We ran PBE on CsPt2Ge2 (Fmmm) and found that its density is 8.14 g/cm³, its cohesive energy is 4.32 eV/atom and its states at Fermi level is 0.24 per eV per atom. We ran VASP (PBE) on CN on the Si face of 3C-SiC(111) at −3% strain and found that its grafting energy is 0.551 eV per site, its ionisation potential is 10.3 eV and its electron affinity is 9.19 eV. We ran RPBE on YPd2Bi (Fm-3m) (compare: mixture) and found that its volume in RPBE is 21.59 Å³ per atom and its formation energy in RPBE is -0.727 eV per atom. When ⅔ H + ⅓ I on Si(111) at −2.3% strain is calculated with PBEsol (remark: counted from the hydrogen-terminated face), the added surface stress is 0.0922 N/m.